{"compound": "tetragonal Hf₈Ir₂AgAu", "space_group": "I4/mmm", "method": "BLYP", "remark": "doubtful: it includes the strain energy of another functional's geometry", "energy of mixing from Hf4IrAu and Hf4IrAg in the P4/mmm structure [meV/atom]": -1.414}